PBEsol gives hexagonal YScCS (space group P6₃mc) a mass density of 4.419 g/cm^3, a ⟨d_NN⟩ of 2.463 angstrom, a lattice parameter a of 3.543 angstrom, a cell length c of 12.30 angstrom and a S-site bond length averaged over the 6 nearest neighbours of 2.725 angstrom.
r2SCAN predicts that cubic Zn (zinc) (space group Fm3̄m) has a mass density of 7.603 g/cm^3, a ⟨d_NN⟩ of 2.723 angstrom, a lattice parameter a of 3.851 angstrom and a mean nearest-neighbour (NN) distance of zinc for a coordination number of 12 of 2.723 angstrom. As measured, Zn (hcp, P63/mmc) has a density of 7.1 g/cm³ (298 K).
r2SCAN gives tetragonal VNb₂W₃ (space group P4/mmm) a mass density of 13.61 g/cm^3, a ⟨d_NN⟩ of 2.737 angstrom, a lattice parameter a of 3.180 angstrom, a cell length c of 9.512 angstrom and a V-site bond length averaged over the 8 nearest neighbours of 2.700 angstrom.
r2SCAN gives Zr3TiN2 (space group Amm2) a mass density of 6.381 g/cm^3, a ⟨d_NN⟩ of 2.183 angstrom, a lattice parameter a of 3.237 angstrom, a b of 7.665 angstrom, a cell length c of 7.333 angstrom and a mean nearest-neighbour (NN) distance of zirconium for a coordination number of 3 of 2.266 angstrom.
r2SCAN gives W2RuAg (space group Cmmm) a mass density of 15.65 g/cm^3, a ⟨d_NN⟩ of 2.743 angstrom, a lattice parameter a of 5.486 angstrom, a b of 8.038 angstrom, a cell length c of 2.774 angstrom and an Ag-site bond length averaged over the 12 nearest neighbours of 2.787 angstrom.
HSE06 gives K2SeSO5 (space group P1) a mass density of 2.524 g/cm^3, a ⟨d_NN⟩ of 1.839 angstrom, a lattice parameter a of 5.024 angstrom, a b of 5.354 angstrom, a cell length c of 7.247 angstrom and a mean first-shell distance ⟨R⟩ for the K site of 2.921 angstrom.
r²SCAN+D3(BJ) predicts that orthorhombic Ge₂SSe₃ (space group Pmn2₁) has a mass density of 5.181 g/cm^3, a ⟨d_NN⟩ of 2.485 angstrom, a lattice parameter a of 3.552 angstrom, a b of 6.139 angstrom, a cell length c of 12.18 angstrom and a mean nearest-neighbour (NN) distance of germanium for a coordination number of 6 of 2.517 angstrom.
r2SCAN predicts that orthorhombic BaPtO₃ (barium platinate) (space group Cmcm) (remark: doubtful: two programs disagree under PBEsol) has a mass density of 9.172 g/cm^3.
r2SCAN predicts that cubic AlAs (aluminum arsenide) (space group Pa3̄) has a mass density of 3.998 g/cm^3, a ⟨d_NN⟩ of 2.409 angstrom, a lattice parameter a of 6.970 angstrom and an Al-site bond length averaged over the 4 nearest neighbours of 2.489 angstrom. Measurements on AlAs (cubic, F-43m) find a density of 3.76 g/cm³ (300 K).
PBEsol gives GdGeO (space group C2/m) a mass density of 7.620 g/cm^3, a ⟨d_NN⟩ of 2.353 angstrom, a lattice parameter a of 6.669 angstrom, a b of 3.852 angstrom, a cell length c of 8.634 angstrom and a lattice angle β of the conventional cell of 104.9 deg.
PBEsol gives CaZnGe (space group P63/mmc) a mass density of 4.702 g/cm^3, a ⟨d_NN⟩ of 2.692 angstrom, a lattice parameter a of 4.247 angstrom, a cell length c of 8.051 angstrom and a Ge-site bond length averaged over the 3 nearest neighbours of 2.452 angstrom.
r2SCAN predicts that trigonal MgZn₂Sb₂ (space group P3̄m1) has a mass density of 5.649 g/cm^3, a ⟨d_NN⟩ of 2.770 angstrom, a lattice parameter a of 4.333 angstrom, a cell length c of 7.206 angstrom and a Sb-site bond length averaged over the 7 nearest neighbours of 2.852 angstrom.
rVV10 gives hexagonal PbSTe (space group P6₃mc) a mass density of 6.975 g/cm^3, a ⟨d_NN⟩ of 2.983 angstrom, a lattice parameter a of 4.198 angstrom, a cell length c of 11.44 angstrom and a Pb-site bond length averaged over the 6 nearest neighbours of 3.043 angstrom.
r2SCAN predicts that trigonal MoSiN₂ (space group P3m1) has a mass density of 6.062 g/cm^3, a ⟨d_NN⟩ of 1.814 angstrom, a lattice parameter a of 2.878 angstrom, a cell length c of 5.805 angstrom and a Si-site bond length averaged over the 4 nearest neighbours of 1.744 angstrom.
r2SCAN predicts that tetragonal La₅ScIn₂N₂ (space group I4/mmm) has a mass density of 6.480 g/cm^3, a ⟨d_NN⟩ of 2.657 angstrom, a lattice parameter a of 7.258 angstrom, a cell length c of 9.701 angstrom, a mean nearest-neighbour (NN) distance of scandium for a coordination number of 2 of 2.174 angstrom and a mean nearest-neighbour (NN) distance of lanthanum for a coordination number of 2 of 2.598 angstrom.
HSE06 gives ScKTe2 (space group P-421m) a mass density of 4.052 g/cm^3, a ⟨d_NN⟩ of 2.946 angstrom, a lattice parameter a of 8.275 angstrom, a cell length c of 4.061 angstrom and a K-site bond length averaged over the 4 nearest neighbours of 3.322 angstrom.
r2SCAN gives monoclinic Au₂InGaSe₂Te₂ (space group C2) a mass density of 7.090 g/cm^3, a ⟨d_NN⟩ of 2.553 angstrom, a lattice parameter a of 8.803 angstrom, a b of 11.97 angstrom, a cell length c of 6.192 angstrom and a lattice angle β of the conventional cell of 134.6 deg.
r2SCAN gives tetragonal TiIn₃ (space group I4/mmm) a mass density of 7.752 g/cm^3, a ⟨d_NN⟩ of 2.960 angstrom, a lattice parameter a of 4.187 angstrom, a cell length c of 9.589 angstrom and an In-site bond length averaged over the 12 nearest neighbours of 3.109 angstrom.
r2SCAN predicts that orthorhombic Nb₅Mn (space group Cmmm) has a mass density of 8.583 g/cm^3, a ⟨d_NN⟩ of 2.693 angstrom, a lattice parameter a of 4.654 angstrom, a b of 13.45 angstrom, a cell length c of 3.211 angstrom and a Mn-site bond length averaged over the 14 nearest neighbours of 2.941 angstrom.
r2SCAN predicts that tetragonal Rb₂LiTcO₄ (space group I4̄) has a mass density of 4.232 g/cm^3, a ⟨d_NN⟩ of 2.116 angstrom, a lattice parameter a of 6.056 angstrom, a cell length c of 7.271 angstrom and a Li-site bond length averaged over the 4 nearest neighbours of 2.001 angstrom.
r2SCAN predicts that monoclinic Ca₂Mg₂SiGe₅ (space group Pm) has a mass density of 3.603 g/cm^3, a ⟨d_NN⟩ of 2.593 angstrom, a lattice parameter a of 6.831 angstrom, a b of 4.259 angstrom, a cell length c of 8.238 angstrom and a lattice angle β of the conventional cell of 90.41 deg.
HSE06 predicts that Ga5Al3Sb2As6 (space group Amm2) has a mass density of 4.780 g/cm^3, a ⟨d_NN⟩ of 2.486 angstrom, a lattice parameter a of 4.101 angstrom, a b of 16.41 angstrom, a cell length c of 11.59 angstrom and a mean nearest-neighbour (NN) distance of antimony for a coordination number of 4 of 2.616 angstrom.
r2SCAN predicts that cubic MgYCu₄ (space group F4̄3m) has a mass density of 6.625 g/cm^3, a ⟨d_NN⟩ of 2.662 angstrom, a lattice parameter a of 7.168 angstrom and a Cu-site bond length averaged over the 6 nearest neighbours of 2.534 angstrom.
r2SCAN predicts that NaCl-type magnesium selenide has a mass density of 4.186 g/cm^3, a ⟨d_NN⟩ of 2.736 angstrom, a lattice parameter a of 5.472 angstrom and a Mg-site bond length averaged over the 4 nearest neighbours of 2.736 angstrom. When MgSe (Fm-3m) is measured, the density is 4.2 g/cm³ (rock salt) and a = 5.45 Å (rock-salt, 298 K).